{"compound": "BiAsFeAlO6", "space_group": "R3, no. 146", "method": "PET-OMat-S (machine-learned potential)", "remark": "doubtful: the cell and its end members may not have kept one structure", "mixing enthalpy with respect to R3 Bi2FeAlO6 and R3 As2FeAlO6 [meV per atom]": 21.88}